| compound | system | functional | remark | uncorrected N incorporation energy at the stoichiometric interface, referenced to N2 at 0 K [eV per N added] |
|---|---|---|---|---|
| short-circuited CoSi2(001)/Hf0.5Zr0.5O2(001)/CoSi2(001) capacitor with a ferroelectric Pca2_1 film and Si-terminated electrodes | 8 cation planes thick, ordered alloy, fluorite-type CoSi2 strained to fit the film, abrupt single-domain model, polarization counted from cubic fluorite, with 1/2 N added for each outermost cation at its top interface, polarized away from the top interface | r2SCAN+rVV10 | not checked against measurements; the electrode is strained by up to 5.1%; includes any change in the interface's reconstruction | -1.80 |
| short-circuited TiN(111)/ZrO2(001)/TiN(111) capacitor with a polar Pca2_1 film and Ti-terminated electrodes | 8 cation planes thick, rock-salt TiN strained to fit the film, abrupt single-domain model, polarization counted from cubic fluorite, with 1/2 N added for each outermost cation at its top interface, polarized away from the top interface | PBEsol with a finer k-mesh on r2SCAN+rVV10 geometries | not checked against measurements; includes any change in the interface's reconstruction | -3.43 |
| short-circuited RuO2(100)/Hf0.5Zr0.5O2(001)/RuO2(100) capacitor with a polar Pca2_1 film and O-terminated electrodes | 8 cation planes thick, ordered alloy, rutile RuO2 strained to fit the film, abrupt single-domain model, polarization counted from cubic fluorite, with 1/2 N added for each outermost cation at its top interface, polarized away from the top interface | LDA on r2SCAN+rVV10 geometries | not checked against measurements; an energy is sensitive to spin; the reference film became distorted at an interface; includes any change in the interface's reconstruction | 1.87 |